{"compound": "monoclinic Ag2 Rb2 S2 Se2 Zr1", "space_group": "C2", "method": "r2SCAN+rVV10 shifted to the HSE06 gap", "refractive index for 589 nm light polarised parallel to the b-axis": 2.36, "refractive index nc at 589 nm": 2.40, "real part of the refractive index for E ∥ a at 589 nm": 2.41}